Simulation summary

the reaction Zr(CH3NCH2)* → Zr* + CH3NCH2* on Si-terminated ZrSi2(021) (axes c < a < b) by rev-vdW-DF2 => Zr–N distance in the transition state, breaking bond 3.10 Å, ν‡ (magnitude of the imaginary frequency, fixed slab) 41 cm-1, Bader charge on the adsorbate in the transition state (net) -0.13 e, ZPE(TS) − ZPE(reactant state) -0.02 eV